DFT results

According to r²SCAN, an O atom (bonded to 1 In, 1 Ga and 1 Zn; 2.44 Å from the defect) at an O vacancy (charge 0; the missing O was bonded to 2 Ga and 1 Zn; nearest metals Ga at 1.4 Å, Ga at 1.5 Å, Zn at 2.8 Å, In at 2.9 Å and In at 3.4 Å) in am-InGaZnO4 (remark: not checked against measurements; a learned potential made the glass; includes a lasting rearrangement of the glass; with the core hole its sign may differ) has an O 1s binding energy shift without final-state effects, relative to the O average in the defect-free film of -0.28 eV and an O 1s BE shift (initial state only, same atom, defective minus pristine) of -0.39 eV.